DFT results

compound, system, functional, remark, "O 1s binding energy shift without final-state effects, relative to the O average in the defect-free film [eV]", initial-state chemical shift of the O 1s XPS binding energy from the same atom's defect-free value [eV]
amorphous In-Ga-Zn oxide (In:Ga:Zn = 1:3:6), "O atom (bonded to 1 Ga and 2 Zn; 3.90 Å from the defect) at interstitial H (charge +1; as a hydroxyl; nearest metals Ga at 2.4 Å, Ga at 2.5 Å, Zn at 2.8 Å, In at 3.4 Å and Zn at 3.5 Å)", DFT (r2SCAN), "not checked against measurements; a learned potential made the glass; without the cell's charged background, about 0.2 eV higher per unit of positive charge; with the core hole its sign may differ", 0.05, 0.19
amorphous Ga-Zn mixed oxide with a molar Ga-to-Zn ratio of 2:1, "O atom (neighbours Ga at 1.85 Å (which has 5 O), Zn at 1.89 Å (4 O), Ga at 1.97 Å (4 O); 2.52 Å from the defect) at an O vacancy holding one H (charge +1; as H on metal; the missing O was bonded to 2 Ga and 1 Zn; nearest metals Ga at 1.6 Å, Zn at 1.9 Å, Ga at 2.1 Å, Zn at 3.4 Å and Zn at 3.7 Å)", DFT (r2SCAN), "not checked against measurements; a learned potential made the glass; without the cell's charged background, about 0.2 eV higher per unit of positive charge; with the core hole its sign may differ", -0.71, -0.40
a-InGaZnO (In:Ga:Zn = 4:1:1), "O atom (neighbours Ga at 1.91 Å (which has 3 O), In at 2.20 Å (6 O), In at 2.22 Å (5 O), In at 2.31 Å (6 O); 2.61 Å from the defect) at an O vacancy with one H 3.5 Å away (charge -1; as H on metal; the missing O was bonded to 2 In and 1 Ga; the metals nearest to the vacant site are In at 1.7 Å, In at 1.8 Å, In at 2.1 Å, In at 3.0 Å and In at 3.6 Å)", DFT (r2SCAN), "not checked against measurements; a learned potential made the glass; it may ionize in a larger cell; metals trap two of the electrons, and in HSE06 such forms are almost never as stable as charge +1; without the cell's charged background, about 0.2 eV higher per unit of positive charge; with the core hole its sign may differ", 0.32, 0.38
a-InGaZnO (In:Ga:Zn = 3:2:1), "O atom (bonded to 3 In and 1 Ga; 3.19 Å from the defect) at interstitial H (charge -1; as a hydroxyl; nearest metals Ga at 2.4 Å, In at 2.7 Å, Ga at 2.8 Å, Ga at 3.0 Å and Ga at 3.0 Å)", DFT (r2SCAN), "not checked against measurements; a learned potential made the glass; metals trap two of the electrons, and in HSE06 such forms are almost never as stable as charge +1; without the cell's charged background, about 0.2 eV higher per unit of positive charge; with the core hole its sign may differ", -0.02, 0.18
a-InGaZnO4 model prepared by cooling at 270 K/ps, "O atom (bonded to 2 In and 2 Zn; 3.59 Å from the defect) at an O vacancy with one H 3.0 Å away (charge -1; as H on metal; the missing O was bonded to 1 In, 1 Ga and 1 Zn; the metals nearest to the vacant site are Zn at 1.6 Å, In at 2.0 Å, Ga at 2.5 Å, Zn at 3.1 Å and Zn at 3.5 Å)", DFT (r2SCAN), "not checked against measurements; a learned potential made the glass; it may ionize in a larger cell; metals trap two of the electrons, and in HSE06 such forms are almost never as stable as charge +1; includes a lasting rearrangement of the glass; without the cell's charged background, about 0.2 eV higher per unit of positive charge; with the core hole its sign may differ", -0.08, -0.01
amorphous In-Ga mixed oxide with a molar In-to-Ga ratio of 1:5, "O atom (bonded to 1 In and 2 Ga; 3.93 Å from the defect) at an O vacancy (charge 0; the missing O was bonded to 1 In and 2 Ga; nearest metals Ga at 1.4 Å, In at 2.0 Å, Ga at 2.7 Å, Ga at 2.9 Å and Ga at 3.3 Å)", DFT (r2SCAN), not checked against measurements; a learned potential made the glass; with the core hole its sign may differ, -0.30, -0.02
amorphous In-Zn mixed oxide with a molar In-to-Zn ratio of 1:1, "O atom (bonded to 1 In and 2 Zn; 3.85 Å from the defect) at an O vacancy holding one H (charge +1; as H on metal; the missing O was bonded to 1 In and 2 Zn; nearest metals Zn at 1.7 Å, Zn at 1.9 Å, In at 2.2 Å, Zn at 3.3 Å and Zn at 3.5 Å)", DFT (r2SCAN), "not checked against measurements; a learned potential made the glass; without the cell's charged background, about 0.2 eV higher per unit of positive charge; with the core hole its sign may differ", -0.14, 0.00
amorphous Ga-Zn mixed oxide with a molar Ga-to-Zn ratio of 1:1, "O atom (bonded to 2 Ga and 2 Zn; 2.43 Å from the defect) at an O vacancy (charge +2; the missing O was bonded to 4 Zn; nearest metals Zn at 2.3 Å, Zn at 2.5 Å, Zn at 2.7 Å, Zn at 2.7 Å and Ga at 3.3 Å)", DFT (r2SCAN), "not checked against measurements; a learned potential made the glass; without the cell's charged background, about 0.2 eV higher per unit of positive charge; with the core hole its sign may differ", 0.81, 0.81
amorphous In-Ga-Zn oxide (In:Ga:Zn = 1:4:1), "O atom (bonded to 2 In and 1 Ga; 3.12 Å from the defect) at an O vacancy (charge +2; the missing O was bonded to 2 Ga and 2 Zn; nearest metals Ga at 2.0 Å, Zn at 2.4 Å, Ga at 2.8 Å, Zn at 2.9 Å and Zn at 3.3 Å)", DFT (r2SCAN), "not checked against measurements; a learned potential made the glass; without the cell's charged background, about 0.2 eV higher per unit of positive charge; with the core hole its sign may differ", 0.17, -0.06
a-InGaZnO (In:Ga:Zn = 1:1:2), "O atom (bonded to 1 In, 1 Ga and 1 Zn; 3.25 Å from the defect) at an O vacancy holding two H (charge +2; as one H on metal and a hydroxyl; the missing O was bonded to 1 In, 1 Ga and 2 Zn; nearest metals Zn at 2.0 Å, Zn at 2.0 Å, In at 2.2 Å, Ga at 2.4 Å and Zn at 3.4 Å)", DFT (r2SCAN), "not checked against measurements; a learned potential made the glass; without the cell's charged background, about 0.2 eV higher per unit of positive charge; with the core hole its sign may differ", -0.12, 0.04
a-InGaZnO (In:Ga:Zn = 4:2:3), "O atom (bonded to 1 In and 2 Zn; to 2 In and 2 Zn without the defect; 2.71 Å from the defect) at an O vacancy with one H 3.5 Å away (charge -1; as H on metal; the missing O was bonded to 3 In and 1 Zn; the metals nearest to the vacant site are In at 1.9 Å, In at 2.2 Å, In at 2.2 Å, In at 2.4 Å and Zn at 2.9 Å)", DFT (r2SCAN), "not checked against measurements; a learned potential made the glass; it may ionize in a larger cell; metals trap two of the electrons, and in HSE06 such forms are almost never as stable as charge +1; without the cell's charged background, about 0.2 eV higher per unit of positive charge; with the core hole its sign may differ", -0.84, -0.31
amorphous In-Ga oxide (In:Ga = 1:2), "O atom (bonded to 3 Ga; 3.46 Å from the defect) at interstitial H (charge +1; as a hydroxyl; nearest metals Ga at 2.3 Å, In at 2.7 Å, Ga at 3.1 Å, In at 3.3 Å and Ga at 3.3 Å)", DFT (r2SCAN), "not checked against measurements; a learned potential made the glass; without the cell's charged background, about 0.2 eV higher per unit of positive charge; with the core hole its sign may differ", -0.06, 0.08